DFT results

PET-OMAD-S (machine-learned potential) run on Cd8S4Te3Se (P3m1, no. 156) finished: compression modulus = 49 GPa
GGA-PBE run on Sc2InAl2N5 (C2/m), (110) surface, 11.7 Å film finished: average nearest-neighbor distance = 2.008 Å, z_max − z_min of the slab's atomic positions = 11.13 Å, shortest interatomic distance = 1.872 Å
PET-MAD-S 1.6 (machine-learned potential) run on ScAl3N4 (Pm-3m) finished: V/N = 9 Å³ per atom
GFN1-xTB (tight binding) run on Sn4Ge10SiC (Pm, no. 6) (remark: doubtful: the cell and its end members may not have kept one structure) finished: energy of mixing ΔE_mix (reference states: Sn2Ge5Si and Sn2Ge5C, both in space group Pm) = -115.3 meV/atom